First-principles data

N8NbTi7 (space group C2/m) (under uniaxial strain of -1% in the [100] direction) was studied in PBEsol, where its mean atomic volume equals 9.4 Å³ per atom.